Crystal, Space group, Case, Functional, Remark, E_f [eV/atom]
InGaSTe, No. 160, "2D sheet, 1 layer thick", r2SCAN+D3(BJ)-ATM+SOC, -, -0.52
YCuS2, P3m1, -, MS1, doubtful: it includes the strain energy of another functional's geometry, -1.45
cobalt nickel telluride CoNiTe₄, No. 12, -, rMS-RPBEl, doubtful: it includes the strain energy of another functional's geometry, -0.27
HfZrCTe, No. 164, -, rev-vdW-DF2, doubtful: it includes the strain energy of another functional's geometry, -0.95
intermetallic Ni₂AuIn₂, No. 127, -, r²SCAN, -, -0.13
helvine (Be₃Mn₄Si₃O₁₂S), -, -, HSE, not the ground state, -2.56
intermetallic MgYSc₂Zn₄, No. 166, -, r²SCAN, -, -0.33
lanthanum zirconium nickel germanide LaZrNi₂Ge₂, No. 164, -, OFR2, doubtful: it includes the strain energy of another functional's geometry, -0.81
ScInSe2, R3m, -, HSE, -, -1.34
inverse Heusler Fe₂CoGe, -, -, r2SCAN+rVV10, -, -0.12
intermetallic PtAg₃Zn₄, No. 123, -, optPBE-vdW, doubtful: it includes the strain energy of another functional's geometry, -0.14
cesium sodium arsenide Cs₃Na₃As₂, No. 166, -, SevenNet-l3i5 (machine-learned potential), -, -0.31
Ca2AgN, Cmcm, -, SG4, doubtful: it includes the strain energy of another functional's geometry, -0.57
tantalum niobium germanide Ta₂Nb₃Ge, No. 65, -, PET-OMat-S (machine-learned potential), -, -0.13
CoTeBr, No. 59, "2D sheet, 1 layer thick", r2SCAN+rVV10, -, -0.33
intermetallic Ta₃In, No. 123, -, PET-OMat-S (machine-learned potential), -, 0.06